First-principles data

- Bi2Cu2O2TeSe in P4mm: DFT-r2SCAN (remark: without LO-TO splitting) highest phonon wavenumber at q = 0 (without LO–TO splitting) 396 cm⁻¹
- Ca3Mn2O7 in I4/mmm: r2SCAN+U (remark: without LO-TO splitting) highest phonon wavenumber at q = 0 (without LO–TO splitting) 726 cm⁻¹